Compound  Symmetry  System  Theory  Remark  Result
rhombohedral GeIn2S2Te2  R3m  same cell size and shape as GeAs2S2Te2  rev-vdW-DF2  -  electronic density of states near the Fermi level (within about 0.2 eV) 0.542 states/eV per atom
tetragonal Cs2CoO2  I4/mmm  -  PBEsol  doubtful: the average over energy may be far from the value at the Fermi level itself, and can even change the other way  electronic density of states near the Fermi level (within about 0.2 eV) 0.539 states/eV per atom; near-EF spin polarization -42.53 %
tetragonal Pb2TiSnO6  P4/mmm  -  PBE0  -  calculated band-gap energy 3.78 eV
orthorhombic ordered RbTa0.5Nb0.5O3  Pmm2  -  GW (G₀W₀@PBE)  -  calculated band-gap energy 3.67 eV